r2SCAN+rVV10 with HSE06 band edges predicts that KrF₂ (112) [I4/mmm]/SnF₄ (001) [I4/mmm] has a hole barrier from KrF₂ into SnF₄ of 1.59 eV and an electron barrier from SnF₄ into KrF₂ of 0.692 eV.

r2SCAN+rVV10 with HSE06 band edges predicts that GaSb (110) [F-43m]/As₂Se₃ (010) [P2₁/c] has a hole barrier from GaSb into As₂Se₃ of 1.17 eV and an electron barrier from As₂Se₃ into GaSb of -0.184 eV.